DFT results

- the reaction CH3CH* + O* → CH2CH* + OH* on Mo(110): rev-vdW-DF2 (remark: this method missed its lab check) reaction barrier referenced to the separately adsorbed reactants 1.30 eV